Computed values

Compound, Space group, Method, Result
monoclinic NbNaOBr4, C2, r²SCAN+rVV10, in-plane electron mass 1.0 m_0; density-of-states mass of conduction electrons 5.3 m_0; conduction-band effective DOS at 300 K 3e+20 cm^-3; energy difference between the first and second conduction bands 0.55 eV; hole eff. mass 2.3 m_0; hole mass m_h along the layers 1.6 m_0
monoclinic SnNpBr6, C2/m, r²SCAN+rVV10, in-plane electron mass 6.3 m_0; density-of-states mass of conduction electrons 7.9 m_0; conduction-band effective DOS at 300 K 5.5e+20 cm^-3; energy offset of the next same-spin conduction band 0.04 eV; hole eff. mass 1.0 m_0; hole mass m_h along the layers 0.72 m_0
orthorhombic AlAuS2, Pccm, r²SCAN+rVV10, in-plane electron mass 0.30 m_0; density-of-states mass of conduction electrons 0.44 m_0; conduction-band effective DOS at 300 K 7.2e+18 cm^-3; energy difference between the first and second conduction bands 0.25 eV; hole eff. mass 0.33 m_0; hole mass m_h along the layers 0.23 m_0
RbSiH, P21/m, r²SCAN+rVV10, in-plane electron mass 0.23 m_0; density-of-states mass of conduction electrons 1.0 m_0; conduction-band effective DOS at 300 K 2.6e+19 cm^-3; energy difference between the first and second conduction bands 0.74 eV; hole eff. mass 1.3 m_0; hole mass m_h along the layers 1.4 m_0
α-GeSe, Pnma, r²SCAN+rVV10, in-plane electron mass 1.2 m_0; density-of-states mass of conduction electrons 0.66 m_0; conduction-band effective DOS at 300 K 1.3e+19 cm^-3; energy difference between the first and second conduction bands 1.28 eV; hole eff. mass 1.0 m_0; hole mass m_h along the layers 1.3 m_0
triclinic YPS4, P-1, r²SCAN+rVV10, in-plane electron mass 0.80 m_0; density-of-states mass of conduction electrons 1.8 m_0; conduction-band effective DOS at 300 K 6.1e+19 cm^-3; energy difference between the first and second conduction bands 0.43 eV; hole eff. mass 2.0 m_0; hole mass m_h along the layers 1.9 m_0
monoclinic MgHSe, C2/m, r²SCAN+rVV10, in-plane electron mass 0.25 m_0; density-of-states mass of conduction electrons 0.39 m_0; conduction-band effective DOS at 300 K 6.2e+18 cm^-3; energy difference between the first and second conduction bands 0.69 eV; hole eff. mass 3.8 m_0; hole mass m_h along the layers 3.4 m_0
monoclinic YI2Cl, C2/m, r²SCAN+rVV10, in-plane electron mass 1.3 m_0; density-of-states mass of conduction electrons 2.9 m_0; conduction-band effective DOS at 300 K 1.3e+20 cm^-3; energy difference between the first and second conduction bands 0.04 eV; hole eff. mass 1.2 m_0; hole mass m_h along the layers 1.4 m_0
orthorhombic Co2NiO6, Cmce, r²SCAN+U+rVV10, in-plane electron mass 1.4 m_0; density-of-states mass of conduction electrons 4.1 m_0; conduction-band effective DOS at 300 K 2.1e+20 cm^-3; energy offset of the next same-spin conduction band 0.00 eV; hole eff. mass 1.8 m_0; hole mass m_h along the layers 2.2 m_0
C2HAgN4O2, P21/c, r²SCAN+rVV10, in-plane electron mass 9.8 m_0; density-of-states mass of conduction electrons 8.5 m_0; conduction-band effective DOS at 300 K 6.2e+20 cm^-3; energy difference between the first and second conduction bands 0.00 eV; hole eff. mass 7.1 m_0; hole mass m_h along the layers 5.1 m_0
triclinic LiH7S4O16, P1, r²SCAN+rVV10, in-plane electron mass 0.60 m_0; density-of-states mass of conduction electrons 0.57 m_0; conduction-band effective DOS at 300 K 1.1e+19 cm^-3; energy difference between the first and second conduction bands 1.56 eV; hole eff. mass 35 m_0; hole mass m_h along the layers 48 m_0
monoclinic Ti3Pb2O8, C2/m, r²SCAN+rVV10, in-plane electron mass 1.5 m_0; density-of-states mass of conduction electrons 1.8 m_0; conduction-band effective DOS at 300 K 5.9e+19 cm^-3; energy difference between the first and second conduction bands 0.36 eV; hole eff. mass 0.67 m_0; hole mass m_h along the layers 1.1 m_0